DFT results

## alpha-Al2O3 (R-3c), Sb on Al's site, net spin 1 μB at charge -3 and 0 μB at charge -4, in a metastable form at charge -3
HISS results
remark: one charge is never the lowest (negative U); an unsure charge correction; this method missed its lab check
transition level above valence band (-3/-4): 7.88 eV
transition level below conduction band (-3/-4): 1.57 eV

## c-Si, Rh_Si defect, net spin 1 μB at charge 0 and 0 μB at charge -1
DD-r2SCAN results
transition level above valence band (0/-1): 0.91 eV
transition level below conduction band (0/-1): 0.24 eV
measured: Si (Fd-3m): defect level below the conduction band = 0.32 eV (single crystal, for Rh, acceptor, substitutional, quenched sample), defect level below the conduction band = 0.31 eV (for Rh, acceptor, substitutional)

## 4H-SiC (P63mc), interstitial Rh, net spin 0 μB at charge +3 and 1 μB at charge +2
HISS results
remark: this method missed its lab check
transition level above valence band (+3/+2): 0.77 eV
transition level below conduction band (+3/+2): 2.91 eV

## HfZrO4 (Pc), vacancy of O next to a vacancy of O, an ordered alloy, in its lowest form at each charge
DFT-HSE06 results
remark: its two charges lie on unlike sites or axes; not checked against measurements
transition level above valence band (0/-2): 4.96 eV
pressure coefficient of the transition level's height above the valence band (0/-2): 11 meV/GPa
pressure coefficient of the transition level's depth below the conduction band (0/-2): 0 meV/GPa

## tetragonal ZrO₂, Mnᵢ defect
DFT-HSE06 results
remark: a lower state may be missing; less sure for a partly filled d or f shell; a charge may not be stable; the host's gap may be too narrow; this method missed its lab check
transition level above valence band (0/-1): 5.68 eV
transition level below conduction band (0/-1): 0.06 eV

## zinc-blende GaSb (F-43m), F on Sb's site
DD-RSH-CAM results
remark: an unsure finite-size correction; spin-orbit coupling matters here, and is left out
transition level above valence band (0/-2): 0.47 eV
transition level below conduction band (0/-2): 0.55 eV

## tungstenite (WS₂) (P6₃/mmc), Sr_W defect
DFT-HSE06 results
remark: not converged with the cell's size; a lower state may be missing
transition level above valence band (0/-1): 0.06 eV
transition level below conduction band (0/-1): 1.53 eV
transition level above valence band (-1/-2): 0.85 eV
transition level below conduction band (-1/-2): 0.74 eV

## wurtzite AlN (P6₃mc), Si_Al defect, in its lowest form at each charge
DFT-HSE06 results
remark: not checked against measurements
transition level above valence band (+1/-1): 5.53 eV
pressure coefficient of the transition level's height above the valence band (+1/-1): 21 meV/GPa
pressure coefficient of the transition level's depth below the conduction band (+1/-1): 23 meV/GPa

## alpha-Si₃N₄, Fe_Si defect, on the 6c site with 4 N neighbours at a mean 1.74 Å
DFT-HSE06 results
remark: less sure for a partly filled d or f shell; a charge may not be stable; the host's gap may be too narrow; this method missed its lab check
transition level above valence band (+1/0): 0.08 eV
transition level below conduction band (+1/0): 6.06 eV

## orthorhombic GeAsSe (Pnna), Sb_Se defect
r2SCAN+rVV10 with HSE06 band edges results
remark: this method missed its lab check
transition level above valence band (+1/0): 0.56 eV
transition level below conduction band (+1/0): 1.70 eV
transition level above valence band (0/-1): 1.35 eV
transition level below conduction band (0/-1): 0.92 eV

## monoclinic HfO₂ (P2₁/c), nearest-neighbor Hᵢ–N_O pair, on the O site with 3 Hf neighbours at a mean 2.08 Å, net spin 0 μB at charge +2 and 1 μB at charge +1
DFT-HSE06 results
remark: one charge is never the lowest (negative U)
transition level above valence band (+2/+1): 2.02 eV
transition level below conduction band (+2/+1): 3.70 eV

## InGaZnO4 (P2/m), Li on Zn's site next to Sn on Ga's site, with its cations ordered, in its lowest form at each charge
HSEsol results
remark: not checked against measurements
transition level above valence band (+1/0): 0.12 eV
pressure coefficient of the transition level's height above the valence band (+1/0): -18 meV/GPa
pressure coefficient of the transition level's depth below the conduction band (+1/0): 41 meV/GPa